Computed values

[HSE06] thallium cadmium chloride (TlCdCl3) (#62): calculated electronic band gap = 3.39 eV
[r2SCAN] (112) CoMnN2 surface (#122), slab: large: r²SCAN adsorption energy of H = 0.01 eV, r²SCAN adsorption energy of S = -1.63 eV, difference in adsorption energies (H minus S) at the r²SCAN level = 1.65 eV
[vdW-DF-cx] Hf2Bi2N (#139): heat of formation = -0.52 eV/atom
[r2SCAN] Ni3GeSi5 (P4/nmm), dilute P solute: solution energy of P relative to its pure element = 0.17 eV, solution enthalpy ΔH_sol of P at the solid solubility limit = 0.47 eV, lattice volume change per dissolved phosphorus atom = -1.5 Å³, change in heat of solution ΔH_sol on going from the elemental reference to saturation = 0.31 eV
[r²SCAN0] Ba24HgHf5O36 (#147): density = 6.90 g/cm^3, energy above the convex hull of competing phases = 77 meV atom⁻¹
[r²SCAN+rVV10] AgCdZnTe3 (#12): density = 6.18 g/cm^3, energy above the convex hull of competing phases = 101 meV atom⁻¹, cohesive energy Ec = 2.55 eV/atom, total DOS at the Fermi energy = 0.35 per eV per atom
[HSE06] In6Al6SbAs11 (#17): calculated electronic band gap = 1.33 eV
[r2SCAN] Na14Cd3Sb4O20 (#1): heat of formation = -1.72 eV/atom